{"formula": "TiAuSi2", "sg": "Cmcm", "xc": "DFT-r2SCAN", "ε2 at 3 eV excluding the intraband (Drude) term": 15, "ε2 at 5 eV excluding the intraband (Drude) term": 10}